When Cd5SSe4 (R3m) is calculated with DFT (r2SCAN), the conduction-band effective mass is 0.10 m_e.
We ran DFT-PBEsol on InSbS (P21/m) and found that its directionally averaged hole effective mass (harmonic mean) is 0.439 m_e, its polycrystalline shear modulus in the Voigt-Reuss-Hill approximation is 19.03 GPa, its VRH-averaged elastic modulus E is 47.21 GPa, its isotropic Poisson ratio (VRH) is 0.241 and its aggregate compressional wave velocity V_P is 3.152 km s⁻¹.